| crystal | space group | theory | result |
|---|---|---|---|
| monoclinic SrPb2SnBr8 | P2/m, no. 10 | r²SCAN with spin–orbit coupling | spin splitting ΔE_VB 0.00 meV; coefficient α of the SOC-induced valence-band spin splitting 0.00 eV Å; spin splitting of the conduction band 0.00 meV; conduction-band spin-splitting coefficient α 0.00 eV Å |
| scheelite-type LiBiF4 | - | r²SCAN with spin–orbit coupling | spin splitting ΔE_VB 0.00 meV; coefficient α of the SOC-induced valence-band spin splitting 0.00 eV Å; spin splitting of the conduction band 0.00 meV; conduction-band spin-splitting coefficient α 0.00 eV Å |
| monoclinic Mg3H5F | P2/m, no. 10 | r²SCAN with spin–orbit coupling | spin splitting ΔE_VB 0.00 meV; coefficient α of the SOC-induced valence-band spin splitting 0.00 eV Å; spin splitting of the conduction band 0.00 meV; conduction-band spin-splitting coefficient α 0.00 eV Å |
| triclinic AgC2N2H4S | P-1, no. 2 | r²SCAN with spin–orbit coupling | spin splitting ΔE_VB 0.00 meV; coefficient α of the SOC-induced valence-band spin splitting 0.00 eV Å; spin splitting of the conduction band 0.00 meV; conduction-band spin-splitting coefficient α 0.00 eV Å |
| orthorhombic KBr·H2O | Pmma, no. 51 | r²SCAN with spin–orbit coupling | spin splitting ΔE_VB 0.00 meV; coefficient α of the SOC-induced valence-band spin splitting 0.00 eV Å; spin splitting of the conduction band 0.00 meV; conduction-band spin-splitting coefficient α 0.00 eV Å |
| C16H16BrF3O2 | P21 | r²SCAN with spin–orbit coupling | spin splitting ΔE_VB 0.00 meV; spin splitting of the conduction band 1 meV |
| tetragonal In2Se5 | I4/m, no. 87 | r²SCAN with spin–orbit coupling | spin splitting ΔE_VB 0.00 meV; coefficient α of the SOC-induced valence-band spin splitting 0.00 eV Å; spin splitting of the conduction band 0.00 meV; conduction-band spin-splitting coefficient α 0.00 eV Å |
| monoclinic Sr3As14 | P21/c, no. 14 | r²SCAN with spin–orbit coupling | spin splitting ΔE_VB 0.00 meV; coefficient α of the SOC-induced valence-band spin splitting 0.00 eV Å; spin splitting of the conduction band 0.00 meV; conduction-band spin-splitting coefficient α 0.00 eV Å |
| monoclinic Na3AgZr2Se6 | C2/m, no. 12 | r²SCAN with spin–orbit coupling | spin splitting ΔE_VB 0.00 meV; coefficient α of the SOC-induced valence-band spin splitting 0.00 eV Å; spin splitting of the conduction band 0.00 meV; conduction-band spin-splitting coefficient α 0.00 eV Å |
| trigonal CsRb(BH4)2 | P-3m1, no. 164 | r²SCAN with spin–orbit coupling | spin splitting ΔE_VB 0.00 meV; coefficient α of the SOC-induced valence-band spin splitting 0.00 eV Å; spin splitting of the conduction band 0.00 meV; conduction-band spin-splitting coefficient α 0.00 eV Å |
| monoclinic C11H14ClNO2 | P21, no. 4 | r²SCAN with spin–orbit coupling | spin splitting ΔE_VB 1 meV; spin splitting of the conduction band 0.00 meV |
| BaP2S6 | C2/c | r²SCAN with spin–orbit coupling | spin splitting ΔE_VB 0.00 meV; coefficient α of the SOC-induced valence-band spin splitting 0.00 eV Å; spin splitting of the conduction band 0.00 meV; conduction-band spin-splitting coefficient α 0.00 eV Å |
| C13H14O6 | P-1 | r²SCAN with spin–orbit coupling | spin splitting ΔE_VB 0.00 meV; coefficient α of the SOC-induced valence-band spin splitting 0.00 eV Å; spin splitting of the conduction band 0.00 meV; conduction-band spin-splitting coefficient α 0.00 eV Å |
| double perovskite Sr2YSbO6 | - | r²SCAN with spin–orbit coupling | spin splitting ΔE_VB 0.00 meV; coefficient α of the SOC-induced valence-band spin splitting 0.00 eV Å; spin splitting of the conduction band 0.00 meV; conduction-band spin-splitting coefficient α 0.00 eV Å |
| triclinic Sr4PdIr2O9 | P1, no. 1 | r²SCAN with spin–orbit coupling | spin splitting ΔE_VB 29 meV; coefficient α of the SOC-induced valence-band spin splitting 0.11 eV Å; spin splitting of the conduction band 23 meV; conduction-band spin-splitting coefficient α 0.12 eV Å |
| monoclinic C8H16N2S4 | P21/c, no. 14 | r²SCAN with spin–orbit coupling | spin splitting ΔE_VB 0.00 meV; coefficient α of the SOC-induced valence-band spin splitting 0.00 eV Å; spin splitting of the conduction band 0.00 meV; conduction-band spin-splitting coefficient α 0.00 eV Å |
| orthorhombic BaVOF5 | Pbcm, no. 57 | r²SCAN with spin–orbit coupling | spin splitting ΔE_VB 0.00 meV; coefficient α of the SOC-induced valence-band spin splitting 0.00 eV Å; spin splitting of the conduction band 0.00 meV; conduction-band spin-splitting coefficient α 0.00 eV Å |
| monoclinic Hg3O(AsO4) | P21/c, no. 14 | r²SCAN with spin–orbit coupling | spin splitting ΔE_VB 0.00 meV; coefficient α of the SOC-induced valence-band spin splitting 0.00 eV Å; spin splitting of the conduction band 0.00 meV; conduction-band spin-splitting coefficient α 0.00 eV Å |
| orthorhombic BiAlO3 | Pmc21, no. 26 | r²SCAN with spin–orbit coupling | spin splitting ΔE_VB 22 meV; coefficient α of the SOC-induced valence-band spin splitting 0.46 eV Å; spin splitting of the conduction band 0.00 meV |
| monoclinic C6H6NNaO3S | P21/c, no. 14 | r²SCAN with spin–orbit coupling | spin splitting ΔE_VB 0.00 meV; coefficient α of the SOC-induced valence-band spin splitting 0.00 eV Å; spin splitting of the conduction band 0.00 meV; conduction-band spin-splitting coefficient α 0.00 eV Å |
| tetragonal Tl4PbSe3 | P4/ncc, no. 130 | r²SCAN with spin–orbit coupling | spin splitting ΔE_VB 0.00 meV; coefficient α of the SOC-induced valence-band spin splitting 0.00 eV Å; spin splitting of the conduction band 0.00 meV; conduction-band spin-splitting coefficient α 0.00 eV Å |
| monoclinic Li4BiRhO6 | C2, no. 5 | r²SCAN with spin–orbit coupling | spin splitting ΔE_VB 14 meV; coefficient α of the SOC-induced valence-band spin splitting 0.15 eV Å; spin splitting of the conduction band 0.00 meV; conduction-band spin-splitting coefficient α 0.07 eV Å |
| triclinic C30H40S8 | P-1, no. 2 | r²SCAN with spin–orbit coupling | spin splitting ΔE_VB 0.00 meV; coefficient α of the SOC-induced valence-band spin splitting 0.00 eV Å; spin splitting of the conduction band 0.00 meV; conduction-band spin-splitting coefficient α 0.00 eV Å |
| monoclinic Li2TlRhF6 | C2/c, no. 15 | r²SCAN with spin–orbit coupling | spin splitting ΔE_VB 0.00 meV; coefficient α of the SOC-induced valence-band spin splitting 0.00 eV Å; spin splitting of the conduction band 0.00 meV; conduction-band spin-splitting coefficient α 0.00 eV Å |